| crystal | case | functional | remark | result |
|---|---|---|---|---|
| the reaction MoOCl* → MoO* + Cl* on Mo(321) | - | rev-vdW-DF2 | this method missed its lab check | activation barrier from the adsorbed reactant 0.11 eV |
| dissociation of adsorbed SiFI2 into adsorbed SiI2 and an adsorbed F atom on Si-terminated PtSi(011) (axes b < a < c) | - | r²SCAN+rVV10//rev-vdW-DF2 | the same calculation in rev-vdW-DF2 missed its lab check | activation barrier from the adsorbed reactant 0.72 eV |
| CH3* → CH2* + H* on Al/Co-terminated CoAl(110) | - | rev-vdW-DF2 | this method missed its lab check | activation barrier from the adsorbed reactant 0.39 eV |
| reaction Ti(CH3CH(CH3)O)2(NH2)* → Ti(CH3CH(CH3)OH)(CH3CH(CH3)O)(NH)* on N/Ti-terminated TiN(100) | - | rev-vdW-DF2 | this method missed its lab check | activation barrier from the adsorbed reactant 1.78 eV |
| HCOOH(ads) → HCO(ads) + OH(ads) on Rh(111) | - | optB88-vdW//rev-vdW-DF2 | the same calculation in rev-vdW-DF2 missed its lab check | activation barrier from the adsorbed reactant 0.50 eV; energy of the transition state relative to the gas-phase reactant -0.27 eV |
| reaction N(CH3)2* → CH3NCH2* + H* on Si-terminated tetragonal MoSi2(112) precovered with 1.6 N(CH3)2 per nm² | 1.24 nm² cell | optB88-vdW//rev-vdW-DF2 | the same calculation in rev-vdW-DF2 missed its lab check on clean surfaces' barriers | activation barrier from the adsorbed reactant 1.20 eV; reverse activation barrier from the separately adsorbed products 0.87 eV; energy of the transition state less that on the clean surface, both relative to the gas 0.13 eV |
| cyclo[C(CHCH2)CHCHCHCH]* to cyclo[C(CCH2)CHCHCHCH]* + H* over Ni-terminated δ-Ni2Si(100) (axes b < a < c) | - | RPBE//rev-vdW-DF2 | - | activation barrier from the adsorbed reactant 1.29 eV |
| the reaction Ru(Me-amd)* → Ru* + Me-amd* on Ru/Si-terminated CsCl-type RuSi(110) | Me-amd: N,N'-dimethylacetamidinate | r²SCAN+rVV10//rev-vdW-DF2 | the same calculation in rev-vdW-DF2 missed its lab check | activation barrier from the adsorbed reactant 0.61 eV |
| dissociation of adsorbed CH3CHCH into adsorbed CH2CHCH and an adsorbed H atom on Si-terminated IrSi(011) (axes b < a < c) | - | optB88-vdW//rev-vdW-DF2 | the same calculation in rev-vdW-DF2 missed its lab check | activation barrier from the adsorbed reactant 0.95 eV |
| the reaction SiCl3N(C(CH3)(NCH(CH3)2))(CH(CH3)2)* → iPr-amd* + SiCl3* on Si-terminated NiSi2(111) | iPr-amd: N,N'-diisopropylacetamidinate | RPBE//rev-vdW-DF2 | a lower, chelated state may have been missed; the saddle is mainly another motion than the bond's breaking; the reactant is unbound in this method, so this means little | activation barrier from the adsorbed reactant 1.55 eV |
| Al(N(CH3)2)2Cl(ad) → Al(N(CH3)2)Cl(ad) + N(CH3)2(ad) on IrAl(110) (Al/Ir-terminated) | - | RPBE//rev-vdW-DF2 | - | activation barrier from the adsorbed reactant 0.79 eV; energy of the transition state relative to the gas-phase reactant -0.53 eV |
| reaction CH2C* → CH2* + C* on Si-terminated TiSi(210) (axes b < c < a) | - | RPBE//rev-vdW-DF2 | - | activation barrier from the adsorbed reactant 1.92 eV |